DFT results

Within r²SCAN, VFeRu [P-3m1] is found to have a mean interband ε2 from 800 to 2500 nm of 50. Within r2SCAN+rVV10, InTe-II is found to have a mean interband ε2 from 800 to 2500 nm of 0.00. Within r²SCAN, TaCoAs [P-62m] is found to have a mean interband ε2 from 800 to 2500 nm of 34. Within r²SCAN, Pu₃GeC [P6₃/mmc, hexagonal] is found to have a mean interband ε2 from 800 to 2500 nm of 24.